First-principles data

r²SCAN run on YScZrO₅ (P1̄, #2) finished: formation energy from the elements = -3.81 eV per atom
r²SCAN run on Cu2Mo2O5 (P21/c) finished: formation energy from the elements = -1.56 eV per atom
r²SCAN+U run on CdMn2UO6 (P-1) finished: formation energy from the elements = -2.44 eV per atom
r²SCAN+rVV10 run on MgAuScSiS4 (P1) finished: formation energy from the elements = -1.27 eV per atom